Crystal	System	Theory	Remark	Coverage-dependent average formation energy per adsorbate, θ = 11.6 nm⁻², relative to CH4, NH3 and H2 in the gas phase [eV]	Coverage-dependent average formation energy per adsorbate, θ = 15.0 nm⁻², relative to CH4, NH3 and H2 in the gas phase [eV]
Mo(111) slab with a CN adsorbate layer	1.2 nm² cell	rev-vdW-DF2	the surface itself rearranges	1.58	1.90